First-principles data

Compound & Case & Method & Change in the anion's energy on relaxing from the neutral's geometry [eV] \\
\hline
gaseous AuBr2 & name: gold dibromide & ωB97M-V//ωB97X-D3(BJ) & -0.11 \\